HCHO* → CH2* + O* on Ru(0001) already carrying 2.0 × 10¹⁴ CH2CHCHCH2/cm², in-plane cell area 1.02 nm² by optB88-vdW//rev-vdW-DF2 (remark: not checked against measurements) -> ΔE of reaction with adsorbates at infinite separation -0.88 eV
dissociation of adsorbed SiCl3OH into SiCl2OH* and Cl* on Si-terminated Mo5Si3(110) by r²SCAN+rVV10//rev-vdW-DF2 (remark: not checked against measurements) -> ΔE of reaction with adsorbates at infinite separation -1.66 eV
SiF2I2* → SiFI2* + F* on Si-terminated HfSi(210) (b < c < a) by rev-vdW-DF2 (remark: not checked against measurements; an adsorbate has partly split) -> ΔE of reaction with adsorbates at infinite separation -0.84 eV
Ni(CH3N(CH3)CH2CHN(CH3)CH3)Cl2* → NiCl2* + CH3N(CH3)CH2CHN(CH3)CH3* on the Al-terminated NiAl(100) surface by rev-vdW-DF2 (remark: this method puts whole depositions too far uphill) -> ΔE of reaction with adsorbates at infinite separation -0.33 eV